compound; case; theory; remark; result
reaction Rh(CH2CHCHCH2)(Cp)* → Rh(CH2CHCHCH)(Cp)* + H* on Rh(111); -; rev-vdW-DF2; "this method missed its lab check; DFT didn't follow the whole path"; "barrier height from the adsorbed reactant to the transition state 0.63 eV; energy of the activated complex relative to the reactant in the gas phase -2.21 eV"
a-SiBCN containing 8 at.% H (Si28B24N54C8H10 cell); reaction B-C + HF → B-F + H-C of one molecule with one B-C bond, one representative bond, d(B–C) = 1.78 Å, attacked B bound to 3 N + 1 C, leaving C to 3 B + 1 Si, angles to the bond at C = 81°, 94°, 122°; r²SCAN+rVV10; "the glass is a bond-switching model; this glass's gap and easiest reactions may be those of defects; the molecule splits at another bond first"; ZPE-corrected minus uncorrected reaction energy (both measured from the free gas and the empty glass) 0.17 eV
gas-phase SiF(OSiH3) fragmentation yielding SiF and SiH3O; -; CCSD(T)//ωB97X-D3(BJ); not checked against measurements; bond dissociation energy (BDE) at 0 K 5.74 eV
gas-phase ion-pair dissociation e⁻ + CFI → CF⁺ + I⁻ + e⁻; -; CCSD(T)//ωB97X-D3(BJ); not checked against measurements; thermochemical threshold at 0 K 8.03 eV
electron-induced loss of a singly charged sulfur cation from gas-phase COS leaving neutral CO and 2 free electrons; -; ωB97M-V//ωB97X-D3(BJ); not checked against measurements; thermochemical threshold at 0 K 13.58 eV
Ca and Ti co-doped wurtzite GaN (4.17% and 4.17% of cation sites, respectively); σ = 0, monodomain, single SQS configuration, Ga44Ca2Ti2N48; HSE06; not checked against measurements; "second-order elastic constant C11 337 GPa; second-order elastic constant C12 133 GPa; second-order elastic constant C13 104 GPa; second-order elastic constant C33 354 GPa; second-order elastic constant C44 92 GPa"
added hydrogen atom in amorphous TiSi; zero-point energy omitted, average of the model structures; r²SCAN; "not checked against measurements; a learned potential made the glass"; lowest site solution energy per atom referenced to gaseous H2 -0.50 eV
amorphous SiCN:H dielectric whose H atomic fraction is 39% (represented by Si36N22C28H54); reaction Si-CH3 + NH3 → Si-NH2 + CH4 of one molecule with one Si-CH3 bond, 1.86 Å bond selected for a low-energy activated complex, first shell of 2 N and 2 C for the attacked Si, 3 H and 1 Si for the leaving C, Si–C–neighbor angles 110°, 111°, 112°; PBE0-D3(BJ) on r²SCAN+rVV10 geometries; "the same calculation in r2SCAN+rVV10 missed its lab check on reaction energies; the glass is a bond-switching model"; E(reacted glass) + E(gas-phase by-product) − E(pristine glass) − E(gas-phase reactant) -0.62 eV